cubic copper indium gallium oxide CuInGa<sub>4</sub>O<sub>8</sub> (F-43m, No. 216) / PBEsol / density of states within about 0.4 eV of the Fermi level 0.488 states/eV per atom / shear modulus (Hill average) 53.22 GPa / Young's modulus (Hill average) 144.9 GPa / elastic constant C11 225.7 GPa / elastic constant C12 147.8 GPa / elastic constant C44 65.62 GPa